Q: What does AFQMC give for C₃N₄Si in Pm?
A: The cohesive energy is 5.565 eV/atom.

Q: What does DFT-LDA give for Cu2ZnHfS4 in I-42m (remark: doubtful: it includes the strain energy of another functional's geometry)?
A: The formation energy is -0.9 eV per atom.